Computed values

MEAM (force field) predicts that MnFe₂ (space group Fmmm) has a shear modulus (VRH average) of 74.23 GPa, a Young's modulus (Voigt–Reuss–Hill average) of 193.1 GPa, a Poisson's ratio (Hill) of 0.301, a polycrystalline longitudinal sound velocity of 5.797 km s⁻¹, a vt (polycrystal) of 3.094 km s⁻¹ and a Debye temperature ΘD from the average sound velocity of 450.8 K.
MACE-MPA-0 (machine-learned potential) gives FeCu12In3 (space group P4/mmm) a shear modulus (VRH average) of 40.67 GPa, a Young's modulus (Voigt–Reuss–Hill average) of 109.2 GPa, a stiffness matrix element C11 of 152.3 GPa, a stiffness matrix element C12 of 89.06 GPa, a stiffness matrix element C13 of 103.7 GPa and a stiffness matrix element C33 of 138.5 GPa.